compound & space group & functional & bulk resistivity × MFP, c direction [10⁻¹⁶ Ω m²] \\
\hline
Lu$_2$SbO$_2$ & I4/mmm & DFT-PBEsol & 3672 \\